## AgMnBr3 (#12)
SOGGA results
remark: doubtful
electron effective mass: 1.66 mₑ